DFT results

r2SCAN gives the (11-20) surface of CaZrSb2 in P-3m1 a specific surface energy of 0.88 J/m2.
r2SCAN predicts that the (1-10) surface plane of FeGe16Si6O44(PO4) in P1 (remark: may be polar) has a specific surface energy of 1.05 J/m2.
r2SCAN gives the (110) surface of Zr2MoCN in P4/nmm a specific surface energy of 1.92 J/m2.
r²SCAN+rVV10 gives the (110) surface plane of Ir7As5Te2Se9 in P1 (remark: may be polar) a specific surface energy of 1.25 J/m2.
r2SCAN gives the (021) surface plane of RbBa2AgHg2Se2S2F2 in C2/m a specific surface energy of 0.34 J/m2.
r2SCAN predicts that the (110) surface plane of Nb2N3 in Ia-3 has a specific surface energy of 1.22 J/m2.
r2SCAN gives the (112) surface plane of Ni5Be4Si2 in Immm (NM calculation) a specific surface energy of 2.03 J/m2.
r²SCAN+rVV10 predicts that the (0001) surface plane of Sr2Mg12Mn4Rh9Pd8 in P-3m1 has a specific surface energy of 0.28 J/m2.
r2SCAN gives the (0001) surface plane of Hf6Ta3Sn4C6 in R-3m a specific surface energy of 0.64 J/m2.
r2SCAN predicts that the (10-10) surface plane of CdHf2Zr2N3 in P63/mmc has a specific surface energy of 1.87 J/m2.
r²SCAN+rVV10 gives the (110) surface plane of Rb4NaVWO4F8 in Pmm2 (remark: may be polar) a specific surface energy of 0.47 J/m2.
r²SCAN+rVV10 gives the (103) surface of Ag4Ga3AlTe8 in P-4 a specific surface energy of 0.52 J/m2.
r²SCAN+rVV10 gives the (11-21) surface plane of Cs2Sc4O7 in P-31m a specific surface energy of 0.93 J/m2.
r²SCAN+rVV10 gives the (11-20) surface of K2Ca3Rh9P7 in P-6 a specific surface energy of 1.09 J/m2.
r²SCAN+rVV10 predicts that the (10-17) surface plane of NaInSe2 in R-3m has a specific surface energy of 0.47 J/m2.
r2SCAN gives the (311) surface plane of ZrNi4Cd in F-43m (NM calculation) a specific surface energy of 2.14 J/m2.
r2SCAN gives the (01-2) surface of BiHf4Zr3O16 in P1 (remark: may be polar) a specific surface energy of 1.25 J/m2.
r2SCAN gives the (110) surface plane of Zn2GeSiAs4 in I-4 a specific surface energy of 0.74 J/m2.
r2SCAN predicts that the (112) surface plane of YHf2VO8 in I-42m has a specific surface energy of 1.38 J/m2.
r²SCAN+rVV10 gives the (230) surface plane of CdAl2SiP4 in Pmn21 a specific surface energy of 0.95 J/m2.
r2SCAN gives the (11-20) surface plane of GaAl2GeSiAs3 in R3m a specific surface energy of 0.94 J/m2.
r2SCAN gives the (110) surface plane of Mn4RuSiB2 in I4/mcm a specific surface energy of 2.31 J/m2.
r2SCAN gives the (001) surface plane of Ba2TiO3(O2) in P212121 a specific surface energy of 0.55 J/m2.
PBEsol gives the (11-20) surface of ZnAl31As31Po in R3m a specific surface energy of 0.77 J/m2.
PBEsol gives the (10-14) surface of Sc3Hf2B4N3 in P63mc a specific surface energy of 3.03 J/m2.
r²SCAN+rVV10 predicts that the (101) surface plane of chalcopyrite MgGeSb2 has a specific surface energy of 0.65 J/m2.
r2SCAN predicts that the (101) surface of SnSiO4 in I41/amd has a specific surface energy of 1.28 J/m2.
r2SCAN gives the (01-12) surface of Li13GaNb14O28 in P-3 a specific surface energy of 1.67 J/m2.
r2SCAN gives the (60-1) surface plane of Ti3BN in C2/m a specific surface energy of 2.54 J/m2.
r2SCAN predicts that the (110) surface plane of Ni5Mn2O8 in Immm has a specific surface energy of 1.02 J/m2.
r2SCAN predicts that the (110) surface plane of CsVN2 in Fd-3m has a specific surface energy of 1.22 J/m2.
r2SCAN predicts that the (110) surface of InAl2N3 in Cmc21 has a specific surface energy of 2.05 J/m2.